Computed values

## Bi4Ta2O11 in P-1, triclinic
r2SCAN results
phonon cut-off frequency ν_max: 902 1/cm
arithmetic mean of the phonon frequencies: 294 1/cm
Debye temperature from the first moment of the phonon density of states: 564 K
widest gap in the phonon density of states: 0 1/cm
energy of zero-point lattice vibrations: 54.6 meV per atom
mass-specific isochoric heat capacity at 298 K: 0.253 J/g·K